Calculated properties

With r2SCAN, we obtain for CsCl-type AgGd in No. 221 a largest local spin moment inside an integration sphere of 7.26 μ_B. With r2SCAN, we obtain for B2Ir5Mg2Ru in No. 127 a largest local spin moment inside an integration sphere of 1.44 μ_B and an energy change from the most favourable altermagnetic order to the most favourable competing order of -100 meV per magnetic atom.